Computed values

According to PBE, Ga₂AlNBi₂ (space group I4̄m2) has an E_f of 0.30 eV atom⁻¹.
According to PBE, Er₂Cr₃Pd₂ (space group Cmcm) has an E_f of 0.01 eV atom⁻¹.
According to LDA, InCuS (space group Cmme) has an E_f of -0.03 eV atom⁻¹.
At the PET-OMAD-S (machine-learned potential) level, In6Al2N7As (space group Cm) shows an E_f of -0.20 eV atom⁻¹.
At the PBE level, ordered BaZr₀.₅Ti₀.₅O₃ (space group Fm3̄m) shows an E_f of -3.19 eV atom⁻¹.
According to PBE, cubic perovskite cesium cadmium fluoride (space group Pm3̄m) has an E_f of -2.45 eV atom⁻¹.
At the rev-vdW-DF2 level, Ti2Si3C3Sn2 (space group R3m) shows an E_f of 0.25 eV atom⁻¹.
At the PBE+D3(BJ) level, ordered ReS₀.₇₅Se₁.₂₅ (space group P3m1) shows an E_f of -0.23 eV atom⁻¹.
According to PET-OMat-S (machine-learned potential), Co₂PdNi₃ (space group P3m1) has an E_f of 0.06 eV atom⁻¹.
According to PBE, Sn2TeS (space group P4/mmm) has an E_f of -0.26 eV atom⁻¹.
At the PBEsol level, copper iron selenide (space group P4̄2m) (remark: not the ground state) shows an E_f of -0.11 eV atom⁻¹.
At the PET-OMat-S (machine-learned potential) level, Sc2CoSiAs4 (space group P-6m2) shows an E_f of -0.12 eV atom⁻¹.